r2SCAN+rVV10 predicts that CsScSeTe (space group R3m) has an electrons per atom (filled shells, Cs 5p) of 6.0, a band centre from the valence band top (filled shells, Cs 5p) of -9.30 eV, an electrons per atom (filled shells, Sc 3d) of 1.6, an electrons per atom (filled shells, Te 5s) of 1.8, a band centre from the valence band top (filled shells, Te 5s) of -10.41 eV and an electrons per atom (filled shells, Te 5p) of 4.9.
r²SCAN predicts that CaIn$_{3}$MgRh (space group Pmma) has an electrons per atom (filled shells, Rh 4d) of 8.6, a band centre from the Fermi level (filled shells, Rh 4d) of -2.17 eV, an electrons per atom (filled shells, In 5s) of 1.3, a band centre from the Fermi level (filled shells, In 5s) of -5.56 eV, an electrons per atom (filled shells, In 5p) of 2.5 and a band centre from the Fermi level (filled shells, In 5p) of -2.50 eV.